| Compound | Space group | System | Functional | Remark | Result |
|---|---|---|---|---|---|
| clean RuAl(110) slab | - | C atom (in C4H4S; bonded to H, C and S, and to Al and Ru of the surface) of reacted thiophene (rearranged), coverage 1.00 per nm² | r2SCAN+rVV10 | other products may be lower | length of the C–H bond 1.10 Å; C–C bond length 1.44 Å; length of the C–S bond 2.01 Å; adsorbate–surface C–Al bond length 2.12 Å; adsorbate–surface C–Ru bond length 2.37 Å; height relative to the topmost heavy atom of the surface before adsorption 1.8 Å |
| gaseous InMe2(SiCl3) | - | name: dimethyl(trichlorosilyl)indium | B2GP-PLYP-D3(BJ)//ωB97X-D3(BJ) | not checked against measurements | ionization energy without geometry relaxation 9.00 eV; adiabatic ionisation potential (AIP) 8.12 eV; E(neutral) − E(anion) with both at the neutral equilibrium geometry 0.60 eV; adiabatic EA 1.25 eV; first VDE of the corresponding monoanion 2.09 eV |
| CH3C(CH)NCCH2 adsorbed on Si-terminated CoSi2(111) | - | - | r2SCAN+rVV10//rev-vdW-DF2 | the same calculation in rev-vdW-DF2 missed its lab check | formation energy relative to CH₄(g), NH₃(g) and H₂(g) 5.79 eV |
| gaseous In(OH) | - | name: hydroxoindium | ωB97M-V//ωB97X-D3(BJ) | not checked against measurements; more diffuse functions might bind the anion more | adiabatic EA 0.03 eV; first VDE of the corresponding monoanion 0.10 eV |
| β-Si3N4 | P63/m | Br on N's site, on the 2c site with 3 Si neighbours at a mean 1.73 Å | HSE06 | a further charge may be stable | q_max (stable charge states) 2 e; minimum stable charge q_min 0.00 e |
| hydroxylated monoclinic ZrO₂(1̄11) facet bearing 4.5 bridging OH groups per square nanometer | - | MoO2Cl2 adsorbed on a full inhibitor layer of (dimethylamino)trimethylsilane (bound by SiMe3(NMe2) + H* → SiC3H9* + C2H7N; 3.0 per nm²), 1.33 nm² cell | HSE06-D3(BJ)//r2SCAN+rVV10 | not checked against measurements | non-dissociative adsorption energy (negative if bound) -0.41 eV |
| single gas-phase pair of neutral O and Se atoms | - | lowest electronic state found, relative to the separate atoms | scalar-relativistic MP2 | not checked against measurements | interaction energy at a separation of 0.15 Å 9131.3 eV; interaction energy at a separation of 0.2 Å 5239.9 eV; interaction energy at a separation of 0.25 Å 3358.7 eV; interaction energy at a separation of 0.3 Å 2248.5 eV; interaction energy at a separation of 0.35 Å 1526.1 eV; interaction energy at a separation of 0.4 Å 1064.7 eV |
| gaseous SO2F⁺ | - | cation of: fluorodioxosulfur | ωB97M-V//ωB97X-D3(BJ) | - | ground-state multiplicity 1 |
| first TS of the aqueous GaCl₂(H₂O)-PH₂ + HF reaction (Ga-P bond breaking, cluster model of GaP) | - | 3 further explicit waters, etchant at 1 mol/L, a path on which the metal first binds the new group; at this point: Ga-F forms and H transfer | ωB97M-V/SMD//B3LYP-D4 | - | Ga–P(leaving group) Wiberg bond index 0.94; q_IAO(central Ga) 0.77 e; q_IAO(leaving P) -0.20 e; forming-bond Ga–F Wiberg index 0.23 |
| yttrium-substituted ZrO₂ in the ferroelectric o-phase (Pca21) with a cation doping level of 12.5%, a compensating vacancy concentration of 3.12% of O sites and sequential dopant filling of adjacent (001) cation layers | - | stress-free, Zr28Y4O62 cell, single domain, axis 1 the long one and 3 along the polarization as counted from fluorite | HSE06 | not checked against measurements; the polar phase is strongly distorted | elastic modulus C11 312 GPa; elastic modulus C22 409 GPa; elastic modulus C33 404 GPa; elastic modulus C23 130 GPa; elastic modulus C13 89 GPa; elastic modulus C12 117 GPa |
| splitting of surface-bound CH₃OH into surface-bound CH₂OH and one H adatom on Ru(0001) with C6H5C2H5 preadsorbed at an areal density of 1.3 nm⁻² | - | 1.59 nm² cell, PhEt: ethylbenzene | harmonic transition-state theory on r2SCAN+rVV10//rev-vdW-DF2 | the same calculation in rev-vdW-DF2 missed its lab check on clean surfaces' barriers | base-10 logarithm of the forward reaction rate constant in s⁻¹ at 200 °C 5.6; base-10 logarithm of the forward reaction rate constant in s⁻¹ at 300 °C 6.7; base-10 logarithm of the forward reaction rate constant in s⁻¹ at 400 °C 7.5; log10 of the reverse rate constant in s⁻¹ at 300 °C, per site at unit coverages 3.3 |
| model Ru native oxide: disordered RuO₂ overlayer on Ru(0001), 3.8 OH per nm² | - | reaction Hf(NMe2)4 → C8H23HfN4* + H* (by C-H scission; Hf(NMe2)4 = tetrakis(dimethylamido)hafnium) at a full inhibitor layer of aniline (bound by aniline + OH* → C6H6N* + H2O; 3.8 per nm²), less one molecule per cell,, 1.57 nm² cell | r2SCAN+rVV10 | its electronic state is in doubt; one patch of a glass that a learned potential made | transition-state Bader charge of the reacting Ru atom 1.54 e; transition-state Bader charge of the reacting O atom -0.89 e; transition-state Bader charge of the reacting C atom 0.37 e; transition-state Bader charge of the reacting H atom 0.34 e |